DFT results

- Hf3Si3N8 (space group R3), +1.5% biaxial strain in the (0001) plane: GGA-PBEsol theoretical minimum direct band gap 2.720 eV
- YV2O6 (space group C2/m): r2SCAN meta-GGA average distance from the Y site to its 6 nearest neighbors 2.276 Å
- germanium diarsenide (space group Pa-3): r2SCAN meta-GGA DOS near E_F (about ±0.4 eV) 0.340 states/eV per atom
- gadolinium scandate (space group P63/mmc): TPSSh maximum local spin moment 6.727 Bohr magnetons
- CsScCdCl6 (space group P312): DFT-LDA (remark: doubtful: it includes the strain energy of another functional's geometry) ΔE_f -1.95 eV atom⁻¹
- WNi2Si3 (space group R3m): BEEF-vdW (remark: doubtful: it includes the strain energy of another functional's geometry) ΔE_f -0.09 eV atom⁻¹
- V2TaGe6 (space group C222), on the lattice of Hf2TaGe6: MS0 DOS near E_F (about ±0.2 eV) 0.541 states/eV per atom
- Zn2Hg2Se3S (space group Pm): Hartree-Fock median energy of optical excitations 12.55 eV
- Hf6PbAs2 (space group P3): GGA-PBEsol theoretical band gap 0.00 eV
- CaRuPb2O6 (space group R-3), +1.5% uniaxial strain along [1-100]: r2SCAN meta-GGA magnetization M 0.20 μB per atom
- hexagonal strontium nickelate, at 9 GPa: G0W0+BSE (remark: doubtful: the differences between the cells may be largely numerical noise or rounding) strong-absorption edge at α = 10 × 10⁴ cm⁻¹ 3.292 eV
- In2GaS (space group Cmcm), -3% biaxial strain in the (010) plane: r2SCAN meta-GGA DOS near E_F (about ±0.2 eV) 0.315 states/eV per atom, average in-plane stress (tensile positive) -2.408 GPa
- In7P4Sb3 (space group R3m): GGA-PBEsol ΔE_f -0.09 eV atom⁻¹
- LaCo2Ge2 (space group I4/mmm): HSE06 hybrid DFT DOS near E_F (about ±0.2 eV) 0.264 states/eV per atom
- Na2OsCl6 (space group R-3): optPBE-vdW V/N 24.2 Å³/atom
- YSn3 (space group I4/mmm): GGA-PBEsol theoretical band gap 0.00 eV
- Mo2Co5NiAl4 (space group I4/mmm): GGA-PBEsol DOS near E_F (about ±0.4 eV) 0.656 states/eV per atom, Voigt–Reuss–Hill shear modulus 113.1 GPa, Young's modulus E in the Hill approximation 289.2 GPa, stiffness matrix element C11 361.2 GPa, stiffness matrix element C12 123.7 GPa, stiffness matrix element C13 182.9 GPa
- TeSeO4 (space group Pmm2): B1WC theoretical band gap 2.59 eV
- Sr4ZnCdSi4O2S12 (space group P-4): HSE06 hybrid DFT a 9.452 Å, c 6.213 Å, calculated density 3.163 g/cm3, mean nearest-neighbor separation 2.178 Å, minimum first-shell distance around Si 1.671 Å, longest Si bond length in the first coordination shell 1.671 Å
- Mo8Ni (space group I4/mmm): GGA-PBEsol lowest Γ-point phonon frequency excluding acoustic modes (imaginary reported as negative) 75.62 1/cm
- boron nitride (space group P-6m2), +2% uniaxial strain along [1-100]: DFT-LDA (remark: doubtful) directionally averaged hole effective mass (harmonic mean) 1.293 m_0
- GaIn5As3Sb3 (space group Pmm2): r2SCAN meta-GGA ΔE_f -0.30 eV atom⁻¹
- HfLi4Zn (space group F-43m): SOGGA ΔE_f 0.26 eV atom⁻¹
- MoIr7 (space group P-6m2): r2SCAN meta-GGA lowest Γ-point phonon frequency excluding acoustic modes (imaginary reported as negative) 87.66 1/cm